DFT results

monoclinic Ta-Au compound TaAu5 [No. 12], biaxially strained by -1.5% in the (001) plane by DFT-PBEsol -> electronic DOS in a window of about ±0.2 eV centered on the Fermi energy 0.446 states/eV per atom, average in-plane stress (tensile positive) -2.833 GPa
LiYSe2 [I41/amd], on the lattice of LiYS2 by DFT-r2SCAN -> calculated band gap Eg 1.65 eV
tetragonal Ti-Rh compound TiRh4 [No. 87] by DFT-HSE06 -> electronic DOS in a window of about ±0.2 eV centered on the Fermi energy 0.444 states/eV per atom
tetragonal Ti-Cu-Pd compound Ti2CuPd5 [No. 139], biaxially strained by -3.6% in the (001) plane by DFT-r2SCAN -> average volume per atom 14.0 Å^3/atom
orthorhombic ZnGePAs [No. 24] by DFT-PBEsol -> formation energy from the elements -0.16 eV/atom
beta-CoAl by HSEsol -> average volume per atom 10.9 Å^3/atom
monoclinic lutetium vanadium oxide LuVO4 [No. 13] by DFT-PBEsol -> density ρ 7.433 g/cm³, nearest-neighbor distance averaged over all atoms 1.845 angstrom, lattice parameter along the a axis 4.856 angstrom, lattice parameter b 5.272 angstrom, c-axis lattice parameter 5.099 angstrom, ∠(a, c) of the conventional cell 97.08 degrees [measured: LuVO4 (zircon type, I41/amd): density 6.23 g/cm³]
tetragonal LaPdAsF [No. 129] by DFT-HSE06 -> average volume per atom 18.3 Å^3/atom
Ti2CSi [P63/mmc] by HISS (remark: without LO-TO splitting) -> highest phonon wavenumber at q = 0 (without LO–TO splitting) 670 cm^-1
trigonal Ge2Si [No. 156] by HSEsol -> calculated Eg (direct) 1.429 eV
Ti4CAs2N [P-3m1] by DFT-PBEsol -> wavenumber of the lowest-lying optical phonon at the Brillouin zone centre (negative if imaginary) 125.9 cm^-1, ab-plane electron-phonon resistivity at 300 K 40.63 μΩ-cm, e-ph resistivity at 300 K (I ∥ c) 36.74 μΩ-cm, electron-phonon mass enhancement parameter λ 0.468, mean free path of electrons at 300 K 4.541 nm
tetragonal Ca-Mg-Ag compound Ca4MgAg [No. 123] by AM05 -> formation energy from the elements -0.10 eV/atom
tetragonal calcium rhodium zinc silicide CaRh2ZnSi [No. 107], at 5 gigapascals by DFT-PBEsol -> electronic DOS in a window of about ±0.2 eV centered on the Fermi energy 0.268 states/eV per atom
LiAlS2 [P-4m2] by r2SCAN+D3(BJ) -> formation energy from the elements -1.52 eV/atom
orthorhombic cesium selenide Cs2Se [No. 43] by DFT-r2SCAN -> calculated Eg (direct) 2.544 eV
monoclinic Ba3Sr3As2PBr3 [No. 8] by DFT-PBEsol (remark: without LO-TO splitting) -> highest phonon wavenumber at q = 0 (without LO–TO splitting) 215 cm^-1